Computed values

[MnCl2(H2O)4](aq) ⇌ [MnCl2(OH)(H2O)]⁻(aq) + 2 H2O + H⁺(aq) by r2SCAN-D4/SMD//B3LYP-D4 with no outer waters and a literature proton hydration energy (remark: the same calculation in ωB97M-V/SMD missed its lab check; the method's mean absolute error on like measurements is 4.0 log units) -> pK_a at 25 °C 10.0
clean Mo(110), ordered monolayer of the alkyne C14H26 (R-C≡CH → RCC* + ½ H2, R = dodecyl), 4.09 molecules/nm², 2 per cell by r2SCAN+rVV10 on rev-vdW-DF2 geometries (remark: not checked against measurements) -> SAM formation energy per molecule vs the unfunctionalized surface and gas-phase precursor (negative if exothermic) -4.56 eV, bare-substrate work function 4.77 eV
amorphous In-Ga-Zn oxide (In:Ga:Zn = 10:1:1), O atom (bonded to 4 In; 3.41 Å from the defect) at an O vacancy (charge 0; the missing O was bonded to 4 In; nearest metals In at 1.9 Å, In at 2.1 Å, In at 2.3 Å, In at 2.3 Å and In at 3.4 Å) by r2SCAN (remark: not checked against measurements; a learned potential made the glass; with the core hole its sign may differ) -> initial-state O 1s core-level binding energy shift relative to the O average in the defect-free film -0.12 eV, change in the atom's initial-state O 1s binding energy on introducing the defect -0.09 eV
the gas-phase dissociative electron attachment e⁻ + GeH2(OH)2 → GeH2(OH)⁻ + OH by PBE0-D3(BJ)//ωB97X-D3(BJ) (remark: not checked against measurements) -> thermodynamic threshold (T = 0 K) 2.67 eV
2H-WS2:N (P63/mmc, [N] = 7.7×10²⁰ cm⁻³, 2.08% of S sites), layered bulk crystal, periodic neutral dopants, pristine r2SCAN+rVV10 cell, no SOC by LAK on r2SCAN+rVV10 geometries (remark: not checked against measurements) -> dopant-induced shift of the lowest CBM sublevel 0.023 eV, spectral weight of the lowest level formed by splitting of the conduction band edge Ec 49 %, change in energy on doping of the second-lowest level arising from the conduction band edge splitting 0.072 eV, fraction of conduction-band-edge spectral weight in the second lowest of the split levels 31 %, energy shift upon doping of the third-lowest level of the split conduction band minimum 0.191 eV, spectral weight of the third-lowest level into which the conduction band edge splits 15 %
ζ-Nb2O5, Al interstitial defect (Al(i)) by HSE06 (remark: a lower state may be missing; the host's gap is unsure; this method missed its lab check) -> (+2/+3) charge transition level above the VBM 3.62 eV, (+2/+3) charge transition level below the CBM 0.55 eV
CoSi2 (Fm-3m), H substituting for Co in an off-center position by LAK + defect scattering theory (remark: not checked against measurements) -> dilute-limit defect resistivity per at.% 13.1 μΩ cm per at.%
amorphous multicomponent oxide with In, Ga and Zn cations in a mole ratio of 2:1:1, H on metal at an O vacancy holding one H (charge +1) by HSE06 on r2SCAN geometries (remark: such values missed their lab check, which had only other elements; a learned potential made the glass; some sites include a lasting rearrangement of the glass) -> size of the quadrupole coupling C_Q of ²H (mean over the 4 sites where it's bonded to 2 In and 1 Zn) 0.032 MHz, size of the quadrupole coupling C_Q of ²H (mean over the 3 sites where it's bonded to 1 In and 1 Ga) 0.064 MHz